Simulation summary

crystal	space group	theory	result	experimental value
Na2Sr3NpS6	#12	DFT-HSE06	calculated smallest valence-to-conduction band separation at the same k-point 2.91 eV	-
beta-SnWO4	-	DFT-HSE06	calculated smallest valence-to-conduction band separation at the same k-point 4.74 eV; calculated E_g (with SOC) 4.55 eV; calculated SOC-corrected minimum direct gap 4.55 eV	optical gap = 2.91 eV (β, powder, microcubes)
CsAl(NH2)4	#85	DFT-HSE06	calculated smallest valence-to-conduction band separation at the same k-point 4.99 eV; calculated E_g (with SOC) 4.94 eV	-
AcFePtO6	#149	r²SCAN+U	calculated smallest valence-to-conduction band separation at the same k-point 0.66 eV; calculated E_g (with SOC) 0.45 eV	-